Computed values

According to DFT-LDA, MnCoNi2 [Pmmm] ((001) in-plane biaxial strain of -0.75%) has a density of states within about 0.4 eV of the Fermi energy of 1.383 states/eV per atom and a largest local spin magnetic moment μ_spin of 2.489 μB.
At the WC level, Pt2PdNi4 [C2/m] (spin-restricted) shows a density of states within about 0.4 eV of the Fermi energy of 2.053 states/eV per atom.